Calculated properties

IrNi16Rh3W4 (No. 215) was studied in SG4 (remark: doubtful: it includes the strain energy of another functional's geometry), where its energy of mixing from WRhNi4 and WIrNi4 in the F-43m structure equals 0.394 meV/atom.